Task: estimate the r2SCAN+rVV10 result for AlPb2Zr5(101) in I4/mcm (7.4 Å film) (remark: doubtful: it includes the strain energy of another functional's geometry).
Answer: surface energy 1.80 J/m2

Task: estimate the MACE-MPA-0 (machine-learned potential) result for a neutral C vacancy in Ti3CS in Cmcm (30-atom cell, from the pure elements).
Answer: formation energy 2.15 eV

Task: estimate the r²SCAN result for HgRb6S4 in P63mc.
Answer: lattice constant a 10.39 Å and lattice constant c 8.017 Å

Task: estimate the r²SCAN result for a neutral missing Pt atom (v_Pt) (site 4 of 4) in AgPt9Y2 in P4/mmm (24-atom cell).
Answer: density of states within about 0.4 eV of the Fermi level 0.724 states/eV per atom